DFT results

formula & symmetry & system & method & remark & result \\
\hline
BN & F-43m & Si on B's site next to interstitial H, charge 0, atom: B with 4 N at 1.57 to 1.60 Å, 1.6 Å from the defect & r2SCAN meta-GGA & - & ground-state partial charge on boron from Bader analysis 2.19 e; shift in the QTAIM atomic charge of B from its value in the defect-free crystal 0.00 e \\
4H-SiC & - & B–C defect pair (B_Si–C_i), 4H polytype, charge +1, on the Si site with 4 C at 1.88 to 1.89 Å, atom: B with 3 C at 1.46 to 1.57 Å, part of the defect & r2SCAN meta-GGA & - & ground-state partial charge on boron from Bader analysis 1.87 e \\
a-SiO2 with CH3 bonded to surface Si at 4.1 groups/nm² & - & B atom (in BF2; bonded to 2 F, and to C of the surface) of reacted BF3 (split into CH3BF2 (with CH3 from the slab, with no bond to the surface) and F (on Si)), coverage 0.69 per nm² & r²SCAN on r²SCAN+rVV10 geometries & one small patch, and a learned potential made the glass; other products may be lower & Bader effective charge of boron in the ground state 2.27 e; final-state Bader charge of B, including the core-hole charge 1.55 e; gain in QTAIM electron population of the adsorbate due to the core hole (exaggerates the charge transfer) 1.19 \\
clean Si(100)-p(2×2) with buckled dimers & - & B atom (in BF2; bonded to 2 F, and to Si of the surface) of reacted BF3 (split into BF2 (on Si) and F (on Si)), coverage 0.85 per nm² & r²SCAN on r²SCAN+rVV10 geometries & other products may be lower; less sure, as electrons probably drifted into a level that the hole pulls down & final-state Bader charge of B, including the core-hole charge 0.93 e; gain in QTAIM electron population of the adsorbate due to the core hole (exaggerates the charge transfer) 0.72 \\